DFT results

r2SCAN+rVV10 run on Cs3SbO4 (Pnma) finished: distance to the next valence band = 0.00 eV
r²SCAN run on Hf6WBi2 (P-62m) finished: reflectance (450 nm) = 51 %, reflectance (550 nm) = 50 %, reflectance (633 nm) = 54 %, reflectance (650 nm) = 55 %